Crystal	System	Theory	Remark	r(Ru···C) of the scissile bond in the transition structure [angstrom]	Magnitude of the TS imaginary frequency with the slab atoms held fixed [cm^-1]	Bader charge on the adsorbate in the transition state (net) [e]	Zero-point vibrational energy correction to the forward reaction barrier [eV]
RuCl2(CO)3* → RuCl2(CO)2* + CO* on NH-precovered Ru(0001) (7.9 NH/nm²)	1.02 nm² of surface per periodic cell	rev-vdW-DF2	the barrier may be too high, as the path starts above the reactants' lowest state; the layer rearranges into a higher form than its reference, and a lower one may exist	2.20	103	-1.38	-0.03